First-principles data

| Compound | Space group | System | Functional | Remark | top zone-centre optical mode [cm-1] |
|---|---|---|---|---|---|
| ZrTiPt2Si2 | P-4m2 | -3% biaxial strain in the (001) plane | PET-OMAD-S (machine-learned potential) | without LO-TO splitting | 358 |
| Ca5MgS6 | C2/m | - | r²SCAN+D3(BJ)-ATM | without LO-TO splitting | 294 |
| Sc3GaO | Pm-3m | using the Sc3AlO cell parameters | DFT-LDA | without LO-TO splitting | 526 |
| RuPd2NiGe2 | P-4m2 | - | PET-OMat-S (machine-learned potential) | without LO-TO splitting | 274 |
| CsCuCl2 | R-3m | - | DFT (PBEsol) | without LO-TO splitting | 428 |
| ZnAl2HfO6 | R3 | - | MACE-MPA-0 (machine-learned potential) | without LO-TO splitting | 684 |
| Ca4Pd4ZnHg | C2/m | - | PET-OMat-S (machine-learned potential) | without LO-TO splitting | 205 |
| Si3N2O3 | Cmcm | - | HSE06 hybrid DFT | doubtful: it relaxed to a cell whose proportions differ from the given one's by over 8%; without LO-TO splitting | 1139 |